Task: estimate the GGA-PBEsol result for trigonal AuPd2InSn2 in P-3m1.
Answer: average volume per atom 19.4 Å^3/atom

Task: estimate the MS-PBEl result for cubic ordered Co2FeSi0.25Ge0.75 in Pm-3m (remark: doubtful: it includes the strain energy of another functional's geometry).
Answer: ΔE_mix vs. Pm-3m Co2FeSi and Pm-3m Co2FeGe 6.523 meV/atom

Task: estimate the r²SCAN result for InAl3P3Sb in R3m.
Answer: enthalpy of formation -0.47 eV atom⁻¹

Task: estimate the GGA-PBEsol result for the (010) surface of Pb3SnSe2Te2 in Cm (6.6 Å film).
Answer: ionization potential (IP) 4.40 eV

Q: What does r²SCAN give for P replacing N (site 2 of 7) in monoclinic HfZr5TiN7 in Cm (1 out of 21)?
A: The DOS near E_F (about ±0.4 eV) is 0.344 states/eV per atom.

Q: What does r²SCAN give for trigonal BaMoWO6 in P312?
A: The enthalpy of formation is -2.50 eV atom⁻¹.

Q: What does r²SCAN give for the (110) surface plane of full-Heusler TiRu2Si (14.7 Å thick film)?
A: The average nearest-neighbour interatomic distance is 2.545 Å, the film thickness t from the outermost nuclear positions is 12.74 Å and the min. internuclear distance is 2.468 Å.

Task: estimate the EAM (force field) result for ZrCoCu2 in I4/mmm (remark: doubtful: it relaxed to a cell whose proportions differ from the given one's by over 8%).
Answer: G_H 24.85 GPa, isotropic Young's modulus in the Voigt–Reuss–Hill (VRH) scheme 70.20 GPa, elastic modulus C11 148.6 GPa, elastic modulus C12 146.1 GPa, elastic modulus C13 112.5 GPa and elastic modulus C33 164.4 GPa

Task: estimate the BLYP result for Ag replacing Au in tetragonal BaMg2Au2 in I4/mmm (1 out of 10) (remark: doubtful: it includes the strain energy of another functional's geometry).
Answer: substitutional energy 1.10 eV

Task: estimate the HSE result for monoclinic Y2Ni2Cu3 in C2/m (remark: doubtful: it includes the strain energy of another functional's geometry).
Answer: enthalpy of formation -0.24 eV atom⁻¹

Q: What does rev-vdW-DF2 give for a 2D sheet of 12H-CdI2 in P-3m1 (3 ML)?
A: The ionization potential (IP) is 6.42 eV.

Q: What does GGA-PBEsol give for a neutral Mg antisite on the Al site (4-fold site) in tetragonal SrMgAl3 in I-4m2 (45-atom simulation cell)?
A: The DOS near E_F (about ±0.4 eV) is 0.328 states/eV per atom.

Task: estimate the DFT-LDA result for a sheet of ScBi2SbTe6 in Pm (1 layer) (remark: doubtful).
Answer: ionization potential (IP) 5.56 eV

Task: estimate the PET-OMat-S (machine-learned potential) result for WCrFeAl in F-43m.
Answer: average volume per atom 13.0 Å^3/atom

Task: estimate the WC result for orthorhombic ordered Hg0.5Zn0.5Se in Pmn21 (remark: doubtful: it includes the strain energy of another functional's geometry).
Answer: enthalpy of formation -0.43 eV atom⁻¹

Q: What does r²SCAN give for the (100) surface plane of monoclinic Fe5Ga in C2/m (10.4 Å thick film)?
A: The DOS near E_F (about ±0.2 eV) is 0.496 states/eV per atom, the spin polarisation in the vicinity of the Fermi level is -33.97 % and the largest single-site spin moment (m_max) is 2.995 μ_B.

Q: What does BEEF-vdW give for the (110) surface plane of tetragonal ordered CoGe0.2Si0.8 in P4/m (13.6 Å thick film)?
A: The WF is 4.82 eV.

Q: What does MACE-MPA-0 (machine-learned potential) give for tetragonal Sr2La4Sn3O2 in I4/mmm?
A: The frequency of the lowest Γ-point optical mode (negative values denote imaginary frequencies) is 41.87 cm⁻¹.

Q: What does r2SCAN+rVV10 give for the (110) surface plane of orthorhombic MgCoAs in Pnma (8.4 Å thick film) (remark: doubtful)?
A: The WF is 3.97 eV.

Q: What does HSE give for the (100) surface plane of orthorhombic V5Au in Cmmm (4.4 Å thick film)?
A: The computed band gap is 0.00 eV.

Task: estimate the GGA-PBEsol result for a (11-20)-oriented film of NbPtCu (thickness ≈ 9 Å, Ni substituted for the outermost Cu).
Answer: DOS near E_F (about ±0.2 eV) 0.880 states/eV per atom

Task: estimate the BEEF-vdW result for Zn replacing Ag in orthorhombic La4Pt3Ag in Pmm2 (1 out of 4) (remark: doubtful: it includes the strain energy of another functional's geometry).
Answer: substitutional energy -0.12 eV

Task: estimate the HSE result for trigonal MoSeTe in P-3m1.
Answer: computed maximum bandgap in the neighbourhood of the Fermi energy 0.822 eV and computed HOMO-LUMO energy gap ΔE_HL 0.822 eV

Task: estimate the mBEEF result for monoclinic Ti3RhCo2Ir6 in P2/m (remark: doubtful: it includes the strain energy of another functional's geometry).
Answer: enthalpy of formation -0.66 eV atom⁻¹